| crystal | space group | case | functional | remark | result |
|---|---|---|---|---|---|
| tetragonal Pd₂GeSi | P4mm | - | DFT (PBEsol) | - | frequency of the lowest Γ-point optical mode (negative values denote imaginary frequencies) 111.2 1/cm; phonon contribution to the basal-plane electrical resistivity at 300 K 14.18 μΩ·cm; 300 K lattice-scattering resistivity along c 8.884 μΩ·cm; dimensionless electron–phonon coupling λel-ph 0.279; electron mean free path λ (300 K) 13.58 nm |
| Li2GeS3 | Cc | - | MACE-MPA-0 (machine-learned potential) | - | frequency of the lowest Γ-point optical mode (negative values denote imaginary frequencies) 76.43 1/cm |
| monoclinic HfZrMo₂Si₂ | Cm | - | PET-MAD-S 1.6 (machine-learned potential) | - | frequency of the lowest Γ-point optical mode (negative values denote imaginary frequencies) 134.0 1/cm |
| tetragonal Sc₄HfTiIn₆ | I4/mmm | under biaxial strain of +1.5% in the (001) plane | PET-OMat-S (machine-learned potential) | - | frequency of the lowest Γ-point optical mode (negative values denote imaginary frequencies) 62.44 1/cm |
| tetragonal RbCsMgBrCl₃ | I4mm | under biaxial strain of +3% in the (001) plane | PBEsol+D3(BJ)+SOC | - | frequency of the lowest Γ-point optical mode (negative values denote imaginary frequencies) 46.60 1/cm |
| tetragonal BaAgGa₃ | I4mm | under biaxial strain of +1.6% in the (001) plane | MACE-MPA-0 (machine-learned potential) | - | frequency of the lowest Γ-point optical mode (negative values denote imaginary frequencies) 57.43 1/cm |
| tetragonal Hf₂MoIn | P4/mmm | at 2 GPa | WC | - | frequency of the lowest Γ-point optical mode (negative values denote imaginary frequencies) 92.30 1/cm |
| monoclinic ZrVC | C2/m | - | DFT (PBEsol) | - | frequency of the lowest Γ-point optical mode (negative values denote imaginary frequencies) 164.4 1/cm; dimensionless electron–phonon coupling λel-ph 0.401; electron mean free path λ (300 K) 3.879 nm |
| tetragonal ScAg₂Si₂ | I4/mmm | fixed EuAg₂Si₂ cell | DFT (PBEsol) | - | frequency of the lowest Γ-point optical mode (negative values denote imaginary frequencies) 78.79 1/cm |
| cubic MgTiRhIn | F4̄3m | fixed MgTiRhAl cell | DFT (PBEsol) | - | frequency of the lowest Γ-point optical mode (negative values denote imaginary frequencies) 194.9 1/cm |
| rhombohedral NaRuF₆ | R3̄ | +1% (0001) biaxial strain, out-of-plane dimension fixed | DFT (PBEsol) | doubtful: it relaxed to a cell whose proportions differ from the given one's by over 8% | frequency of the lowest Γ-point optical mode (negative values denote imaginary frequencies) 36.01 1/cm |
| tetragonal ZrTiIr₆ | P4/mmm | - | PET-MAD-S 1.6 (machine-learned potential) | - | frequency of the lowest Γ-point optical mode (negative values denote imaginary frequencies) 107.0 1/cm |
| tetragonal TiPtNiZn | I4̄m2 | - | DFT (PBEsol) | - | frequency of the lowest Γ-point optical mode (negative values denote imaginary frequencies) 142.2 1/cm |
| orthorhombic MgCd₂ZnO₄ | Pmm2 | - | PET-MAD-S 1.6+D3(BJ) (machine-learned potential) | - | frequency of the lowest Γ-point optical mode (negative values denote imaginary frequencies) 58.17 1/cm; direction-averaged lattice contribution to the thermal conductivity at 300 K 17.19 W/m·K; orientation-averaged phonon thermal conductivity at 300 K for isotopically pure material 18.13 W/m·K |
| chalcopyrite CuGaS₂ | I4̄2d | under biaxial strain of +0.75% in the (001) plane | DFT (PBEsol) | - | frequency of the lowest Γ-point optical mode (negative values denote imaginary frequencies) 83.05 1/cm |
| tetragonal ZnAl₂SnBi₄ | I4̄2m | - | PET-OMAD-S (machine-learned potential) | - | frequency of the lowest Γ-point optical mode (negative values denote imaginary frequencies) 33.89 1/cm |